DFT results

Formula  Theory  Remark  Result
amorphous Ga24Se76  r²SCAN+rVV10  a learned potential made the glass; this method failed its lab check; its conductivities tend to be low  Allen-Feldman thermal conductivity (100 K) 0.139 W/(m K); Allen-Feldman thermal conductivity (150 K) 0.148 W/(m K); Allen-Feldman thermal conductivity (200 K) 0.152 W/(m K); Allen-Feldman thermal conductivity (250 K) 0.154 W/(m K); Allen-Feldman thermal conductivity (400 K) 0.156 W/(m K); Allen-Feldman thermal conductivity (500 K) 0.157 W/(m K)
amorphous Si/Ti-doped Nb2O5 (15 cation % Si and 7 cation % Ti)  r²SCAN+rVV10  a learned potential made the glass; the cells have voids  density 3.72 g/cm³
amorphous Zn77Al16Sn7 oxide  r²SCAN+rVV10  a learned potential made the glass  density 5.271 g/cm³; Young's modulus 105.042 GPa; mean coordination of the cations 4.324; mean bond length 1.960 Å; formation energy -1.888 eV/atom
a-(Zr0.79Ti0.21)O2  r²SCAN+rVV10  a learned potential made the glass  Cahill-Pohl minimum thermal conductivity at 300 K 1.1 W/(m K); Cahill-Pohl minimum thermal conductivity at high temperature 1.3 W/(m K); longitudinal speed of sound 6.18 km/s; transverse speed of sound 3.18 km/s